ordered In0.25Ga0.75N (space group Cm, #8) (-3% biaxial strain in the (100) plane) was studied in PET-OMAD-S+D3(BJ) (machine-learned potential), where its strain-induced change in total energy equals 25.08 meV per atom and its ⟨σ∥⟩ (tension positive) equals -11.47 GPa.
Ba3ZrTi2O9 (barium zirconium titanium oxide) (space group Amm2, #38) (-3% uniaxial strain along [100], other dimensions held) was studied in PET-MAD-S 1.6 (machine-learned potential), where its strain-induced change in total energy equals 11.97 meV per atom and its uniaxial normal stress (compression negative) equals -9.748 GPa.
ordered Ga0.5Al0.5N (space group P3m1, #156) (+4.5% biaxial strain in the (0001) plane) was studied in CHGNet 0.3.0 (machine-learned potential), where its strain-induced change in total energy equals 39.97 meV per atom and its ⟨σ∥⟩ (tension positive) equals 12.40 GPa.
ordered In0.75Ga0.25Se0.75S0.25 (space group P3m1, #156) (+1.5% biaxial strain in the (0001) plane) was studied in PBE+D3(BJ), where its strain-induced change in total energy equals 2.904 meV per atom and its ⟨σ∥⟩ (tension positive) equals 1.244 GPa.
ordered AlP0.5As0.5 (space group R3m, #160) (-1.5% uniaxial strain along [0001]) was studied in DFT-PBE, where its strain-induced change in total energy equals 2.114 meV per atom and its uniaxial normal stress (compression negative) equals -2.018 GPa.
In4 N1 P3 (space group P-43m, #215) (-1.6% biaxial strain in the (001) plane) was studied in DFT-PBE, where its strain-induced change in total energy equals 3.695 meV per atom and its ⟨σ∥⟩ (tension positive) equals -1.555 GPa.
Within DFT (r2SCAN), ordered In0.25Ga0.25Al0.5As0.5Sb0.5 (space group Pm, #6) (+2.4% biaxial strain in the (001) plane) is found to have a strain-induced change in total energy of 11.24 meV per atom and a ⟨σ∥⟩ (tension positive) of 2.669 GPa.
A sheet of MoSe2 (-2.4% uniaxial strain in its plane, at right angles to a shortest lattice vector) was studied in GFN1-xTB (tight binding), where its strain-induced change in total energy equals 4.603 meV per atom and its 2D uniaxial stress σ (positive in tension) equals -1.931 N/m.